With harmonic transition-state theory on optB88-vdW//rev-vdW-DF2, we obtain for the dissociation of adsorbed CH₂OH into adsorbed HCHO and H on the Ni/Si-terminated NiSi(111) surface (remark: the same calculation in rev-vdW-DF2 missed its lab check on barriers) a log10 of the rate constant of the forward reaction in s⁻¹ at 200 °C of 10.5, a log10 of the rate constant of the forward reaction in s⁻¹ at 300 °C of 10.9, a log10 of the rate constant of the forward reaction in s⁻¹ at 400 °C of 11.2 and a log10 of the reverse rate coefficient in s⁻¹ per surface site at 300 °C, for unit coverages of the reacting species of 0.6.
With harmonic transition-state theory on rev-vdW-DF2, we obtain for CH₃O(ads) → CH₃(ads) + O(ads) on Si-terminated TaSi₂(101̄2) (remark: this method missed its lab check on barriers; a structure isn't fully relaxed; the surface itself rearranges) a log10 of the rate constant of the forward reaction in s⁻¹ at 200 °C of 0.9, a log10 of the rate constant of the forward reaction in s⁻¹ at 300 °C of 3.1 and a log10 of the rate constant of the forward reaction in s⁻¹ at 400 °C of 4.7.
Calculations on Al(CH₃)₃Cl(a) → Al(CH₃)₃(a) + Cl(a) on the Al-terminated (001) face of θ-CuAl₂ with harmonic transition-state theory on RPBE//rev-vdW-DF2 (remark: no saddle, as the path falls straight to the products) yield a log10 of the rate constant of the forward reaction in s⁻¹ at 200 °C of 4.6, a log10 of the rate constant of the forward reaction in s⁻¹ at 300 °C of 5.6, a log10 of the rate constant of the forward reaction in s⁻¹ at 400 °C of 6.4 and a log10 of the reverse rate coefficient in s⁻¹ per surface site at 300 °C, for unit coverages of the reacting species of 4.7.
With harmonic transition-state theory on rev-vdW-DF2, we obtain for the dissociation of adsorbed AlHCl₂ into adsorbed AlCl₂ and H on the Al/Sc-terminated Al₃Sc(111) surface (remark: this method missed its lab check on barriers) a log10 of the rate constant of the forward reaction in s⁻¹ at 200 °C of 12.6, a log10 of the rate constant of the forward reaction in s⁻¹ at 300 °C of 12.6, a log10 of the rate constant of the forward reaction in s⁻¹ at 400 °C of 12.7, a log10 of the reverse rate coefficient in s⁻¹ per surface site at 300 °C, for unit coverages of the reacting species of 9.3 and a base-10 logarithm of the reactive sticking coefficient at 300 °C of 0.0.
With harmonic transition-state theory on RPBE//rev-vdW-DF2, we obtain for the reaction Ru(tmm)* → Ru(CH2C(CH)CH2)* + H* on Ru(0001) (tmm: trimethylenemethane) a log10 of the rate constant of the forward reaction in s⁻¹ at 200 °C of 9.7, a log10 of the rate constant of the forward reaction in s⁻¹ at 300 °C of 10.3, a log10 of the rate constant of the forward reaction in s⁻¹ at 400 °C of 10.7 and a log10 of the reverse rate coefficient in s⁻¹ per surface site at 300 °C, for unit coverages of the reacting species of 6.7.
Calculations on the reaction Ir(Cp)* → Ir(cyclo[CCHCHCHCH])* + H* on Ir(211) with harmonic transition-state theory on RPBE//rev-vdW-DF2 yield a log10 of the rate constant of the forward reaction in s⁻¹ at 200 °C of 6.1, a log10 of the rate constant of the forward reaction in s⁻¹ at 300 °C of 7.3, a log10 of the rate constant of the forward reaction in s⁻¹ at 400 °C of 8.2 and a log10 of the reverse rate coefficient in s⁻¹ per surface site at 300 °C, for unit coverages of the reacting species of 6.7.
Calculations on the reaction CH3C(O)2CC(CH2)O* → CH3C(O)O* + CH2C(C)O* on Rh(211) with harmonic transition-state theory on optB88-vdW//rev-vdW-DF2 (remark: the same calculation in rev-vdW-DF2 missed its lab check on barriers) yield a log10 of the rate constant of the forward reaction in s⁻¹ at 200 °C of 7.7, a log10 of the rate constant of the forward reaction in s⁻¹ at 300 °C of 8.7, a log10 of the rate constant of the forward reaction in s⁻¹ at 400 °C of 9.5 and a log10 of the reverse rate coefficient in s⁻¹ per surface site at 300 °C, for unit coverages of the reacting species of -5.5.
With harmonic transition-state theory on optB88-vdW//rev-vdW-DF2, we obtain for H loss from CHC* to give C2* and H* on Si-terminated C49-TiSi₂(021) (a axis shortest, b axis longest) (remark: the same calculation in rev-vdW-DF2 missed its lab check on barriers) a log10 of the rate constant of the forward reaction in s⁻¹ at 200 °C of 0.7, a log10 of the rate constant of the forward reaction in s⁻¹ at 300 °C of 2.9, a log10 of the rate constant of the forward reaction in s⁻¹ at 400 °C of 4.5 and a log10 of the reverse rate coefficient in s⁻¹ per surface site at 300 °C, for unit coverages of the reacting species of 5.8.
Calculations on SiIOCH(CH₂N(CH₃)₂)(CH₃)_ad → dmap_ad + SiI_ad at the (100) surface of Ni₂Si (δ phase, Ni-terminated, b < a < c) (dmap: 1-dimethylamino-2-propoxide) with harmonic transition-state theory on optB88-vdW//rev-vdW-DF2 (remark: the same calculation in rev-vdW-DF2 missed its lab check on barriers; further bonds break past the saddle) yield a log10 of the rate constant of the forward reaction in s⁻¹ at 200 °C of 1.6, a log10 of the rate constant of the forward reaction in s⁻¹ at 300 °C of 3.5 and a log10 of the rate constant of the forward reaction in s⁻¹ at 400 °C of 4.8.
Calculations on the elementary step HCl* → Cl* + H* on N/Mo(110) (N precoverage 8.0 nm⁻²) (simulation cell of 1.12 nm² in the surface plane) with harmonic transition-state theory on rev-vdW-DF2 (remark: this method missed its lab check on clean surfaces' barriers; an adsorbed state may be short-lived) yield a log10 of the rate constant of the forward reaction in s⁻¹ at 200 °C of 6.7, a log10 of the rate constant of the forward reaction in s⁻¹ at 300 °C of 7.7 and a log10 of the rate constant of the forward reaction in s⁻¹ at 400 °C of 8.3.
With harmonic transition-state theory on RPBE//rev-vdW-DF2, we obtain for CH₃CH₂CH₂CH* → CH₃CH₂CH₂C* + H* on Si-terminated TiSi(210) (b < c < a) a log10 of the rate constant of the forward reaction in s⁻¹ at 200 °C of 4.3, a log10 of the rate constant of the forward reaction in s⁻¹ at 300 °C of 5.9, a log10 of the rate constant of the forward reaction in s⁻¹ at 400 °C of 7.0 and a log10 of the reverse rate coefficient in s⁻¹ per surface site at 300 °C, for unit coverages of the reacting species of 9.0.
Calculations on the reaction CH3C(O)CHC(CH2)O* → CH3C(O)CHCCH2* + O* on Al/Ir-terminated IrAl(110) with harmonic transition-state theory on RPBE//rev-vdW-DF2 yield a log10 of the rate constant of the forward reaction in s⁻¹ at 200 °C of 1.2, a log10 of the rate constant of the forward reaction in s⁻¹ at 300 °C of 3.3, a log10 of the rate constant of the forward reaction in s⁻¹ at 400 °C of 4.8 and a log10 of the reverse rate coefficient in s⁻¹ per surface site at 300 °C, for unit coverages of the reacting species of 0.5.
With harmonic transition-state theory on RPBE//rev-vdW-DF2, we obtain for the surface step NiCl₂* + H* ⟶ NiCl* + HCl* on NiSi₂(111) terminated by Si a lg(k_f/s⁻¹) at 200 °C, site-normalised, unit coverages of -2.1, a lg(k_f/s⁻¹) at 300 °C, site-normalised, unit coverages of 0.6, a lg(k_f/s⁻¹) at 400 °C, site-normalised, unit coverages of 2.5 and a log10 of the reverse rate coefficient in s⁻¹ per surface site at 300 °C, for unit coverages of the reacting species of 1.7.
Calculations on the fragmentation of adsorbed Si₃H₈ into SiH₃SiH₂ and SiH₃ adspecies on Si-terminated CoSi₂(111) with harmonic transition-state theory on rev-vdW-DF2 (remark: this method missed its lab check on barriers; an adsorbed state has a lower form, perhaps behind a barrier) yield a log10 of the rate constant of the forward reaction in s⁻¹ at 200 °C of 4.1, a log10 of the rate constant of the forward reaction in s⁻¹ at 300 °C of 5.4 and a log10 of the rate constant of the forward reaction in s⁻¹ at 400 °C of 6.4.
Calculations on the reaction cyclo[CH(O)CHCHCHCHCHCHCH]* → cyclo[CHCHCHCHCHCHCHCH]* + O* on Cu(111) with harmonic transition-state theory on optB88-vdW//rev-vdW-DF2 (remark: the same calculation in rev-vdW-DF2 missed its lab check on barriers) yield a log10 of the rate constant of the forward reaction in s⁻¹ at 200 °C of 11.2, a log10 of the rate constant of the forward reaction in s⁻¹ at 300 °C of 11.6, a log10 of the rate constant of the forward reaction in s⁻¹ at 400 °C of 11.9 and a log10 of the reverse rate coefficient in s⁻¹ per surface site at 300 °C, for unit coverages of the reacting species of 5.5.
With harmonic transition-state theory on r2SCAN+rVV10//rev-vdW-DF2, we obtain for the dissociation of adsorbed CH₃C(CH)NCHCHNC(CH₃)CH₃ into adsorbed CH₃C(CH)NCHCHNC(CH₂)CH₃ and H on the Al/Ni-terminated NiAl(110) surface (remark: the same calculation in rev-vdW-DF2 missed its lab check on barriers) a log10 of the rate constant of the forward reaction in s⁻¹ at 200 °C of 5.0, a log10 of the rate constant of the forward reaction in s⁻¹ at 300 °C of 6.3, a log10 of the rate constant of the forward reaction in s⁻¹ at 400 °C of 7.2 and a log10 of the reverse rate coefficient in s⁻¹ per surface site at 300 °C, for unit coverages of the reacting species of 6.3.
With harmonic transition-state theory on RPBE//rev-vdW-DF2, we obtain for the reaction Co(cyclo[C(CHCH3)CHCHCHCH])* → Co* + cyclo[C(CHCH3)CHCHCHCH]* on Al/Co-terminated CoAl(110) (remark: the program warned about an electronic state; the barrier may be far too high, as the path may not begin at the reactant's lowest pose) a log10 of the rate constant of the forward reaction in s⁻¹ at 200 °C of 2.3, a log10 of the rate constant of the forward reaction in s⁻¹ at 300 °C of 4.2 and a log10 of the rate constant of the forward reaction in s⁻¹ at 400 °C of 5.5.
With harmonic transition-state theory on RPBE//rev-vdW-DF2, we obtain for the reaction O2* → 2 O* on Si-terminated hexagonal MoSi2(10-11) (remark: it probably has a faster way to split) a log10 of the rate constant of the forward reaction in s⁻¹ at 200 °C of 13.0, a log10 of the rate constant of the forward reaction in s⁻¹ at 300 °C of 13.0, a log10 of the rate constant of the forward reaction in s⁻¹ at 400 °C of 13.0 and a base-10 logarithm of the reactive sticking coefficient at 300 °C of 0.0.
With harmonic transition-state theory on optB88-vdW//rev-vdW-DF2, we obtain for the reaction CH2CH2I* → C2H4* + I* on Ni(111) (remark: the same calculation in rev-vdW-DF2 missed its lab check on barriers; the saddle is mainly another motion than the bond's breaking) a log10 of the rate constant of the forward reaction in s⁻¹ at 200 °C of 11.4, a log10 of the rate constant of the forward reaction in s⁻¹ at 300 °C of 11.6, a log10 of the rate constant of the forward reaction in s⁻¹ at 400 °C of 11.7 and a log10 of the reverse rate coefficient in s⁻¹ per surface site at 300 °C, for unit coverages of the reacting species of -7.5.
Calculations on the decomposition of surface-bound AlH₃Cl to surface-bound AlH₂Cl and hydrogen adatom on W(110) with harmonic transition-state theory on r2SCAN+rVV10//rev-vdW-DF2 (remark: the same calculation in rev-vdW-DF2 missed its lab check on barriers) yield a log10 of the rate constant of the forward reaction in s⁻¹ at 200 °C of 13.0, a log10 of the rate constant of the forward reaction in s⁻¹ at 300 °C of 13.0, a log10 of the rate constant of the forward reaction in s⁻¹ at 400 °C of 13.0 and a log10 of the reverse rate coefficient in s⁻¹ per surface site at 300 °C, for unit coverages of the reacting species of 10.0.
With harmonic transition-state theory on optB88-vdW//rev-vdW-DF2, we obtain for SiHI(a) → SiH(a) + I(a) on the (110) face of CsCl-prototype RuSi terminated by both Ru and Si (remark: the same calculation in rev-vdW-DF2 missed its lab check on barriers; the saddle is mainly another motion than the bond's breaking) a log10 of the rate constant of the forward reaction in s⁻¹ at 200 °C of 11.5, a log10 of the rate constant of the forward reaction in s⁻¹ at 300 °C of 11.6, a log10 of the rate constant of the forward reaction in s⁻¹ at 400 °C of 11.7 and a log10 of the reverse rate coefficient in s⁻¹ per surface site at 300 °C, for unit coverages of the reacting species of 10.0.
Calculations on the reaction Pt(CH3)(Cp)* → Pt(Cp)* + CH3* on Si-terminated PtSi(011) (axes b < a < c) with harmonic transition-state theory on RPBE//rev-vdW-DF2 (remark: the surface itself rearranges; the saddle is mainly another motion than the bond's breaking) yield a log10 of the rate constant of the forward reaction in s⁻¹ at 200 °C of 11.3, a log10 of the rate constant of the forward reaction in s⁻¹ at 300 °C of 11.6 and a log10 of the rate constant of the forward reaction in s⁻¹ at 400 °C of 11.8.
With harmonic transition-state theory on RPBE//rev-vdW-DF2, we obtain for the reaction Al(CH3)Br2* → AlBr2* + CH3* on Al-terminated γ-TiAl(110) a log10 of the rate constant of the forward reaction in s⁻¹ at 200 °C of 8.5, a log10 of the rate constant of the forward reaction in s⁻¹ at 300 °C of 9.2, a log10 of the rate constant of the forward reaction in s⁻¹ at 400 °C of 9.6, a log10 of the reverse rate coefficient in s⁻¹ per surface site at 300 °C, for unit coverages of the reacting species of 9.8 and a base-10 logarithm of the reactive sticking coefficient at 300 °C of -0.3.
With harmonic transition-state theory on optB88-vdW//rev-vdW-DF2, we obtain for the reaction CCHCHCC* → CHCHCC* + C* on Mo/N-terminated β-Mo2N(001) (remark: the same calculation in rev-vdW-DF2 missed its lab check on barriers) a log10 of the rate constant of the forward reaction in s⁻¹ at 200 °C of 2.7, a log10 of the rate constant of the forward reaction in s⁻¹ at 300 °C of 4.3, a log10 of the rate constant of the forward reaction in s⁻¹ at 400 °C of 5.5 and a log10 of the reverse rate coefficient in s⁻¹ per surface site at 300 °C, for unit coverages of the reacting species of 0.8.